Calculated properties

compound	system	theory	remark	core-level O 1s binding energy (from the vacuum level of the adsorbate-free surface, calibrated to one measured line) [eV]	core-level O 1s binding-energy shift (relative to the substrate's own line) [eV]	initial-state part of the O 1s shift (relative to the substrate's own line) [eV]	final-state (screening) part of the O 1s shift (relative to the substrate's own line) [eV]
SiO2(101) (α-cristobalite, single SiOH: 4.9 nm⁻²)	surface O atom (bonded to Si, and to Mo of the adsorbate; level with the adsorbate-free surface's top heavy atom) beside the adsorbed product of the step O-MoOCl3* + H → O-MoOCl2* + HCl (earlier: MoOCl4 binds at O-H and loses Cl as HCl), adsorption density 0.61 nm⁻²	r2SCAN ΔSCF on r2SCAN+rVV10 geometries	its lab check passed, but had no case like this; the product may have lower forms	536.99	-0.98	-0.15	-0.83